Calculations on Br1 I1 Te1 Zr1 in R3m, No. 160 with HSE06+D3(BJ) yield a calculated band gap of 0.91 eV. With r2SCAN+rVV10, we obtain for C12H20CoN2O12 in C2/m, No. 12 (pressure: 1 GPa) (remark: without LO-TO splitting) a highest zone-center phonon of 3517 cm-1. With SevenNet-l3i5 (machine-learned potential), we obtain for TaAgCu4 in F-43m (remark: without LO-TO splitting) a highest zone-center phonon of 348 cm-1. Calculations on H1 Hg1 Li1 Se1 in R-3m, No. 166 with TASK yield an electron effective mass of 0.21 m_e. With PBEsol, we obtain for Al10 Ti1 W1 in P312, No. 149 (+0.5% isotropic strain within the (0001) plane) (remark: doubtful) a largest spin moment on one atom of 0.298 μB. With HSE06, we obtain for Al1 Lu2 O6 Sc1 in C2/m, No. 12 (-3% [010] uniaxial strain) an electron effective mass of 0.57 m_e. Calculations on H2 S1 Sr2 in P-3m1, No. 164 with SG4 yield a volume of 20.5 Å³/atom. Calculations on FeGaO4 in I41md (+1.6% biaxial strain in the (001) plane) with HSE06 yield a calculated smallest direct gap of 1.105 eV and a largest spin moment on one atom of 2.648 μB. Calculations on Al1 Cu3 Pt2 Ta1 Ti1 in Pmm2, No. 25 (-2% isotropic strain within the (001) plane) with PBEsol yield a volume of 13.9 Å³/atom. With HSE06, we obtain for Br2 Cl4 K2 Te1 in I4/mmm, No. 139 a calculated band gap of 2.94 eV. With PBEsol, we obtain for Bi1 K2 O6 Ru1 in Fm-3m, No. 225 a magnetic moment of 0.10 μB/atom. With MS1, we obtain for P1 Pd1 Ru1 in F-43m, No. 216 a density of states within about 0.2 eV of the Fermi level of 0.357 states/eV per atom and a mean Fermi velocity of 7.930 10⁵ m/s. With PBEsol, we obtain for F1 La2 N1 Se1 in C2/m, No. 12 a volume of 21.4 Å³/atom. With LDA, we obtain for Hg4 N12 O1 P6 in I-43m, No. 217 (remark: without LO-TO splitting) a highest zone-center phonon of 1154 cm-1. With PBEsol, we obtain for Cd1 Hf2 Mo1 in P4/mmm, No. 123 (remark: without LO-TO splitting) a highest zone-center phonon of 197 cm-1. With optB88-vdW, we obtain for Ti2IrAl5 in C2/m a density of states within about 0.2 eV of the Fermi level of 0.532 states/eV per atom. Calculations on CuPt-ordered In2AsSb (pressure: 4 GPa) with LDA yield a density of states within about 0.2 eV of the Fermi level of 0.036 states/eV per atom. With r2SCAN, we obtain for Au2 Bi1 P1 in I-42d, No. 122 a formation energy of 0.09 eV/atom. Calculations on B1 Li1 N2 Zn1 in I-4m2, No. 119 with HSE06 yield a calculated smallest direct gap of 4.207 eV, a hole mass (harmonic mean over directions) of 0.815 m_e, a shear modulus (Hill average) of 30.65 GPa, a Young's modulus (Hill average) of 83.33 GPa, an elastic constant C11 of 136.7 GPa and an elastic constant C12 of 52.49 GPa. With PBEsol, we obtain for Cu2 Hg1 S1 Se3 Sn1 in Cm, No. 8 (-1% [001] uniaxial strain) an energy relative to the unstrained cell of 0.478 meV/atom and a uniaxial stress, positive in tension of -0.609 GPa. Calculations on NbSbO5 in P4/nmm with PBEsol yield a hole mass (harmonic mean over directions) of 2.607 m_e. Calculations on In2Ga3P5 in Cm (+1.2% uniaxial strain along [010]) with GFN1-xTB (tight binding) yield an energy relative to the unstrained cell of 0.944 meV/atom and a uniaxial stress, positive in tension of 1.067 GPa. With PET-OMat-S (machine-learned potential), we obtain for La5Cd2Sn in I4/mcm a bulk modulus of 38 GPa. Calculations on Mg2LaTaO6 in R-3 with r2SCAN yield a shear modulus (Hill average) of 82.18 GPa, a Young's modulus (Hill average) of 210.8 GPa, an elastic constant C11 of 284.4 GPa, an elastic constant C12 of 115.2 GPa and an elastic constant C13 of 94.10 GPa.